{"compound": "adsorbate-free W(110) against non-crystalline Si3N4 with 4.3 NH2 and 4.3 NH per square nanometre", "system": "initial uptake of methoxo(methyl)bis(methylcyclopentadienyl)hafnium with no inhibitor, precursor at 10 Pa", "method": "transition-state theory on rev-vdW-DF2//r²SCAN+rVV10 (no better than guessing on published processes)", "remark": "this method missed its lab check on sticking probabilities; first steps on ideal surfaces, not a film's selectivity; one patch of a glass that a learned potential made; the slab has a lower form; this approach missed its lab check on selectivity; uptake on W(110) may be too high", "log10 of the W(110)/Si3N4 uptake rate ratio at 150 °C": 10.3, "log10 of the W(110)/Si3N4 uptake rate ratio at 250 °C": 10.1, "log10 of the W(110)/Si3N4 uptake rate ratio at 350 °C": 9.9}
{"compound": "θ-CuAl2 (101)[010] STGB containing Ag substituted for Cu", "system": "1.08 solute atoms per nm²", "method": "r²SCAN + Landauer transport", "remark": "this method missed its lab check on pure metals' clean boundaries; a lower structure of the clean boundary exists; may not be converged", "segregation-induced change in GB specific resistance [fΩ m²]": -0.008, "areal resistance [fΩ m²]": 0.661, "1 − T̄ (T̄ = mean electron transmission probability) [%]": 39.2, "area-normalised Landauer conductance, G/A [×10¹⁵ S/m²]": 0.5935}
{"compound": "amorphous InGaZnO4 (cooled at 3 K/ps)", "system": "O atom (bonded to 3 In and 1 Ga; 3.81 Å from the defect) at an O vacancy (charge +2; the missing O was bonded to 2 In, 1 Ga and 1 Zn; nearest metals Zn at 2.0 Å, In at 2.4 Å, Ga at 2.6 Å, In at 2.8 Å and Zn at 3.2 Å)", "method": "LAK on r²SCAN geometries", "remark": "such values missed their lab check; a learned potential made the glass", "C_Q (e²qQ/h) of ¹⁷O [MHz]": 2.25}
{"compound": "substitutional Hf on an In site near the amorphous HfO2/amorphous In2O3 interface", "system": "3.0 Å into the amorphous In2O3 from interface 1", "method": "TASK", "remark": "one site in one model; one charge is only metastable; the glass itself may hold the carrier; the same calculation in HSE06 missed its lab check", "(+2/+1) charge transition level above the VBM of amorphous In2O3 [eV]": -0.50}
{"compound": "N vacancy near the SiO2/Si3N4 interface", "system": "6.2 Å into the amorphous Si3N4 from interface 2, at a site bonded to 3 Si", "method": "HISS", "remark": "one site in one model; the same calculation in HSE06 missed its lab check", "(0/-1) charge transition level above the VBM of amorphous Si3N4 [eV]": 3.39, "(-1/-3) charge transition level above the VBM of amorphous Si3N4 [eV]": 3.90}
{"compound": "gaseous LaEt2", "system": "name: diethyllanthanum", "method": "ωB97M-V//ωB97X-D3(BJ)", "remark": "not checked against measurements", "ionization energy (adiabatic) [eV]": 4.55}
{"compound": "W(CO)6 on fluorinated monoclinic ZrO2(-111) with 18.0 F/nm²", "system": "coverage 0.75 per nm², intact", "method": "r²SCAN+rVV10", "remark": "the surface is metastable, as it has a lower form; a bond of the surface opens", "surface deformation energy [eV]": 0.29, "adsorbate deformation energy [eV]": 0.07, "adsorbate-slab interaction energy, excluding deformation energies [eV]": -1.05, "ΔE_c,nl on adsorption (nonlocal dispersion term) [eV]": -0.45}
{"compound": "molybdenum thermal ALD on Mo(321) with Mo((CH3)3CN)2(N(CH3)2)2 in the first half-cycle and Si2H6 in the second", "system": "doses: 10 Pa for 2 s then 100 Pa for 10 s, with 5 s purges", "method": "a mean-field microkinetic model on r²SCAN+rVV10//rev-vdW-DF2 (worse than guessing on published processes)", "remark": "this model missed its lab check; every site acts as a step edge in the model; the model has no sink for the precursor's carbon, so any that stays limits growth; saturation is unsure, as dense layers rebuild the surface; no growth of Mo, with solid Si3N4 favoured; that may be false, as this functional puts deposition too far uphill", "net Mo growth per cycle at 200 °C [atoms/nm²]": 0.00}
{"compound": "SiMe4 adsorbed on bare C54-TiSi2(001)", "system": "coverage 0.64 per nm², intact", "method": "r²SCAN+rVV10", "remark": "not checked against measurements; the thin slab distorts; the surface is metastable, as it has a lower form", "adsorbate binding energy E_b (more negative = stronger binding) [eV]": -0.71}
{"compound": "a single Mg adatom on bare α-quartz SiO2(0001), closed by siloxane bridges", "method": "transition-state theory on HSE06//r²SCAN+rVV10", "remark": "the same calculation in r2SCAN+rVV10 missed its lab check on barriers; the prefactor is assumed, and may be tenfold off; only a scale, as the barrier is under 3 kT", "adatom hop rate per path along the easy diffusion direction at 25 °C [s⁻¹]": 5.5e+12, "adatom hop rate per path along the easy diffusion direction at 100 °C [s⁻¹]": 7.1e+12, "adatom hop rate per path along the easy diffusion direction at 250 °C [s⁻¹]": 1e+13, "adatom hop rate per path along the easy diffusion direction at 400 °C [s⁻¹]": 1.3e+13}
{"compound": "freestanding Hf0.5Zr0.5O2 membrane with (112) faces and 8 cation layers, derived from the tetragonal P42/nmc polymorph", "system": "indexed on a 3.6 × 3.6 × 5.2 Å cell, Hf and Zr in alternate planes, at -3% biaxial strain, bare", "method": "LDA on r²SCAN+rVV10 geometries", "remark": "not checked against measurements", "ΔE_bulk of the parent crystal at the same strain vs. the strain-free m-phase (P21/c) [meV per cation]": 114.8}
{"compound": "a single Mo adatom on two layers of pseudomorphic Ru on Cu(111)", "method": "r²SCAN+rVV10", "remark": "this method missed its lab check on metal adatoms; the adatom is partly embedded, or the surface buckles under it; probably depends on the cell's size; the slab's magnetism may be an artefact; the added element's arrangement is assumed", "E_ads (vs. isolated atom, negative = bound) [eV]": -7.030}
{"compound": "gas-phase dissociative ionization e⁻ + BH2(OMe) → BH(OMe) + H⁺ + 2 e⁻", "method": "ωB97M-V//ωB97X-D3(BJ)", "remark": "not checked against measurements", "thermochemical threshold E_th(0 K) [eV]": 17.93}
{"compound": "N on O's site in amorphous In-Ga oxide (In:Ga = 2:1)", "system": "charge 0, with N bonded to Ga at 1.94 Å, In at 2.08 Å, In at 2.19 Å", "method": "r2SCAN meta-GGA", "remark": "a learned potential made the glass", "Bader charge on that N atom [e]": -1.14}
{"compound": "amorphous In-Zn mixed oxide with a molar In-to-Zn ratio of 1:2", "system": "Zn atom (bonded to 4 O; 3.97 Å from the defect) at an O vacancy holding two H (charge +2; as one H on metal and a hydroxyl; the missing O was bonded to 2 In and 2 Zn; nearest metals Zn at 1.9 Å, In at 2.0 Å, In at 2.3 Å, Zn at 3.0 Å and Zn at 3.5 Å)", "method": "LAK on r²SCAN geometries", "remark": "such values missed their lab check; a learned potential made the glass", "zinc-67 quadrupolar coupling C_Q [MHz]": 16.3}
{"compound": "the reaction Ru(cyclo[CCHCHCHCH])* → Ru* + cyclo[CCHCHCHCH]* on Ru(10-15)", "method": "r²SCAN+rVV10//rev-vdW-DF2", "remark": "the same calculation in rev-vdW-DF2 missed its lab check", "barrier height from the adsorbed reactant to the transition state [eV]": 0.94}